First-principles data

## amorphous HfO₂ slab bearing 6.7 OH per square nanometer of surface, band of the antisymmetric Hf-O stretch of OH bonded to two Hf (mixed with the bend of OH bonded to two Hf; symmetric Hf-O stretch of OH bonded to two Hf; 2 modes per cell) at the reacting site after the step O-H* + O-HfCl3* → (O)2HfCl2* + HCl (earlier: HfCl4 binds at O-H and loses Cl as HCl), A_cell = 1.2 nm²
r2SCAN+rVV10 results
remark: not checked against measurements; one small patch, and a learned potential made the glass; the product may have lower forms; less sure, as it couples to atoms that were held
IR intensity per cell with the field normal to the surface: 9.2 km/mol

## Cu (copper) (space group Fm3̄m), (100) cleavage through a layer of substitutional Be on Cu sites, beryllium sheet concentration 3.92/nm², equivalent to 1 in every 4 primitive planar cells, neutral supercell, split at an interlayer distance of 1.79 Å
PBEsol on rescaled r2SCAN geometries results
remark: not checked against measurements
relaxed work of separation W_sep (both surfaces combined): 3.69 J/m^2